Compound  Symmetry  System  Functional  Remark  Result  lab value
Ag2SnGeBr6  R3  -  DFT-HSE06  -  formation enthalpy -0.66 eV per atom  -
ScVO4 (scandium vanadate)  P2/c, no. 13  at 3 GPa  DFT-r2SCAN  -  unit cell dimension a 4.735 Å; length of lattice vector b 5.183 Å; c lattice constant 4.936 Å; volumetric mass density 4.420 g/cc; mean nearest-neighbour distance 1.820 Å; shortest center-to-vertex distance in the O coordination polyhedron 1.704 Å  ScVO4 (I41/amd) at ambient pressure: density = 3600 kg/m³, or 3.6 g/cm³
Ge2BiSbTe5  R3m, no. 160  -  DFT (LDA)  -  formation enthalpy -0.10 eV per atom  -
SrLaBiS  R3m, no. 160  -  r²SCAN+SOC  -  mean atomic volume 32.5 Å³/atom  -
LiAcPb2Se4  I4/mmm, no. 139  -  SevenNet-l3i5 (machine-learned potential)  -  mean atomic volume 29.2 Å³/atom  -
TaW5  Cmmm, no. 65  -1.2% uniaxial strain along [001]  EAM (force field)  -  mean atomic volume 16.0 Å³/atom  -
SrMg5Pd2  Immm, no. 71  -  DFT-PBEsol  -  mean atomic volume 22.5 Å³/atom  -
fergusonite lanthanum niobate  -  -  DFT (LDA)  doubtful: it includes the strain energy of another functional's geometry  formation enthalpy -3.52 eV per atom  -
ordered Sn0.25Ge0.75S2  C2, no. 5  -  DFT (LDA)  doubtful: it relaxed to a cell whose proportions differ from the given one's by over 8%  bulk modulus B0 26 GPa  -
KInS2  R3m, no. 160  -  MGGAC  doubtful  harmonic average of the effective mass of holes over crystal directions 0.881 m_0  -
Cu2ZnSiSe2Te2  Fmm2  -1% uniaxial strain along [001]  DFT-PBEsol  without LO-TO splitting  highest phonon wavenumber at q = 0 (without LO–TO splitting) 367 cm⁻¹  -
Na2LiIrBr6  P-3m1  -  DD-PBE0  -  theoretical lowest direct bandgap 4.616 eV  -